Task: estimate the r2SCAN meta-GGA result for AuBa2F6 in Cmce, no. 64.
Answer: Au quadrupolar coupling magnitude 77.2 MHz and maximum gold nuclear quadrupole resonance (NQR) frequency 40.7 MHz

Task: estimate the r2SCAN meta-GGA result for alpha-copper pyroarsenate (evaluated at temperature T = 300 K).
Answer: median MFP of heat-carrying phonons 11 nm and median relaxation time τ of the heat carriers 4.1 ps

Q: What does r²SCAN+rVV10 give for ordered SnTe0.5S0.5 in R-3m, no. 166?
A: The EFG tensor eigenvalue Vzz for Sn is -0.40 ×10²¹ V/m² and the Sn quadrupolar asymmetry parameter ηQ is 0.00.

Task: estimate the r2SCAN meta-GGA result for Au-197 Moessbauer spectrometry of AlAu2Ca2 in C2/c, no. 15.
Answer: Au Mössbauer ΔEQ 2.84 mm/s, EFG tensor eigenvalue Vzz for Au 26.8 ×10²¹ V/m² and Au quadrupolar asymmetry parameter ηQ 0.03

Task: estimate the HSE06 with spin–orbit coupling result for KNbS2 in P63/mmc.
Answer: undoped electrical conductivity over relaxation time at 600 K 3.3e-05 ×10¹⁸ per Ω m s

Task: estimate the r2SCAN meta-GGA result for silica in I-42d, no. 122 (evaluated at temperature T = 600 K).
Answer: 4ph percentage of the scattering rate of heat-carrying modes 15 and 100 × κC/(κP + κC) 9

Q: What does HSE06 hybrid DFT give for O in an interstitial position in ZB gallium arsenide (remark: further charges may be stable)?
A: The charge-state transition level (0/2−) referenced to the VBM is 1.23 eV and the charge-state transition level (0/2−) under the CBM is 0.12 eV.

Q: What does r²SCAN with spin–orbit coupling give for V5Ru6Pd in Immm?
A: The magnetocrystalline anisotropy energy per unit volume is 0.12 MJ/m³ and the magnetocrystalline energy is 0.029 meV per magnetic atom.

Task: estimate the r²SCAN+rVV10 result for Np2Tl3LiS6 in C2/m, no. 12.
Answer: enthalpy of formation -1.31 eV/atom

Q: What does r²SCAN with HSE06 band edges give for a substitutional Cr impurity at the Ti site in Ti3O3N2 in Cmcm, no. 63 (Wyckoff site 8f, x = 0, y = 0.14, z = 0.55, chemical potentials fixed by the decomposition phases)?
A: The E_f(q = +1, EF = E_VBM) is 0.22 eV.

Task: estimate the r2SCAN meta-GGA result for Ruddlesden-Popper Fe2Sr3O6.
Answer: smallest spin wave velocity 0.41 km s⁻¹

Task: estimate the r2SCAN meta-GGA result for Au2K2Cs2O in C2/m, no. 12.
Answer: EFG tensor eigenvalue Vzz for Au 1.25 ×10²¹ V/m², Au quadrupolar asymmetry parameter ηQ 0.97, Au quadrupolar coupling magnitude 16.5 MHz and maximum gold nuclear quadrupole resonance (NQR) frequency 9.45 MHz